ωB97X-D3(BJ) predicts that the gas-phase reaction Sn(CH₃)₃F + HF → Sn(CH₃)₂F₂ + CH₄ has a reacting Sn-C bond length in reactant 1 of 2.12 Å, a BO_Mayer(Sn–C) of the reacting bond in reactant 1 of 1.04, a first reactant's Hirshfeld charge on tin of 0.61 e, a H–F bond length (reacting bond, second reactant) of 0.93 Å and a Mayer bond order of the second reactant's reacting hydrogen–fluorine bond of 0.97.